Simulation summary

- electron-induced heterolytic cleavage ZrClI → ZrI⁺ + Cl⁻ in the gas phase: B2GP-PLYP-D3(BJ)//ωB97X-D3(BJ) (remark: not checked against measurements) 0 K thermochemical threshold energy 8.22 eV